DFT results

[HSE06] non-crystalline Al2O3 layer over a non-crystalline InGaZnO4 underlayer, added Sn atom (bonded to 6 O at 2.01 to 2.14 Å; 3.0 Å into the amorphous InGaZnO4 from the interface) at Sn on Ga's site with added F (charge 0; 2.8 Å into the amorphous InGaZnO4 from the interface) in a stack (remark: one small model of the interface; includes a wider rearrangement of the stack): IAO atomic charge of tin in the electronic ground state = 1.73 e